Simulation summary

Meep, on r²SCAN+U with the gap of HSE06 gives MnFe2O4 in Imma a wire-grid extinction ratio at 248 nm of 24.0 dB and a wire-grid transmittance at 248 nm of 50 %.